Computed values

Q: What does rev-vdW-DF2 give for the band of the Hf-N stretch of N bonded to two C and Hf (mixed with the rock of CH3 bonded to C; skeletal bend at N bonded to two C and Hf; one mode per cell) at the reacting site after the step Si-H* + Hf(NEt2)4 → Si-Hf(NEt2)3* + HNEt2 on H-saturated Si(100)-2×1 (two H per dimer, one on each Si) (A_cell = 1.2 nm²) (remark: the product may have lower forms)?
A: The ω_harm is 448 cm⁻¹.

Task: estimate the hybrid DFT (HSE06) result for rhenium substituting for strontium (Re_Sr) in tausonite (strontium titanium oxide) (remark: an unsure finite-size correction).
Answer: zero-phonon line for electron capture in charge state +5 1.75 eV, structural relaxation energy after a defect of charge +5 captures an electron 0.97 eV, average phonon energy for electron capture in charge state +5 78 meV, S (Huang–Rhys, lower bound) for e⁻ capture at q = +5 12.5, configuration-coordinate crossing-point barrier for electron capture by the +5 charge state 0.16 eV and peak photon energy emitted if electron capture by the +5 charge state is radiative 0.78 eV

Q: What does HSE06 ΔSCF on r²SCAN geometries give for an In atom (neighbours O at 2.07, 2.07, 2.07 and 2.13 Å; nearest metal Zn at 3.22 Å; 2.13 Å from the defect) at an O vacancy (charge +2; the missing O was bonded to 2 In and 2 Zn; nearest metals In at 2.1 Å, In at 2.2 Å, Zn at 2.4 Å, Zn at 2.7 Å and Zn at 3.3 Å) in amorphous InZnO_x (In/Zn = 1/1) (remark: not checked against measurements; a learned potential made the glass; without the cell's charged background, about 0.2 eV higher per unit of positive charge)?
A: The In 3d XPS binding energy shift vs. the mean over In atoms in the defect-free film is 0.34 eV.

Task: estimate the DFT (r2SCAN) result for an O3≡Si• dangling bond near the SiO2/Si(110) interface (4.3 Å into the amorphous SiO2 from interface 2, total charge 0, reaction: Si• + H2O → Si-OH + H) (remark: one path at one site in one model; an end point may not be fully relaxed; more than one step, with one saddle converged; the path dips below its end; r2SCAN's zero-point terms may not suit the hybrids; only H's modes are counted, with one too many at the saddle; not checked against measurements).
Answer: ZPE correction to E_a,fwd with ordinary hydrogen (protium) 0.005 eV, zero-point correction to the forward migration or reaction barrier for ²H 0.003 eV, zero-point contribution to the barrier of the back reaction with hydrogen 0.232 eV, zero-point vibrational energy correction to the reverse activation barrier, deuterium isotope 0.164 eV, ZPE(final state) − ZPE(initial state), H isotope -0.227 eV and ΔZPE of reaction for D -0.161 eV